compound, case, functional, remark, "core-level O 1s binding energy (from the vacuum level of the adsorbate-free surface, calibrated to one measured line) [eV]", core-level O 1s binding-energy shift (relative to the substrate's own line) [eV]
"dried amorphous SiO2 surface with strained, exposed Si and a free OH density of 1.4 nm⁻²", "surface O atom (bonded to Si, and to Hf of the adsorbate; 0.2 Å below the adsorbate-free surface's top heavy atom; one of 2 alike) beside reacted HfF4 (split into F2Hf (on O) and 2 × F (on Si)), surface coverage 0.69 nm⁻²", HSE06 ΔSCF on r²SCAN+rVV10 geometries, "its lab check passed, but had no case like this; one small patch, and a learned potential made the glass; the surface is metastable, as it has a lower form; other products may be lower", 537.18, -0.98